## Pd4Cu5Au2 (C2/m)
r2SCAN results
mean Bader charge (Pd): -0.18 e
mean Bader charge (Cu): 0.29 e
mean Bader charge (Au): -0.37 e

## MnRh2IrO8 (Cmmm)
r²SCAN+U results
permittivity at 633 nm (ε1): 5.1
permittivity at 633 nm (ε2): 7.4

## Ti4Zn5Al2 (P2/m)
r2SCAN results
field gradient Vzz (Al): 1.44 ×10²¹ V/m²
field gradient's asymmetry (Al): 0.34
quadrupole coupling size (Al): 5.09 MHz
highest NQR line (Al): 1.49 MHz

## La3Ga2Al (P4/mmm)
r2SCAN results
colour CIELAB (L*): 82
colour CIELAB (a*): -4
colour CIELAB (b*): -2
colour CIELAB (C*): 4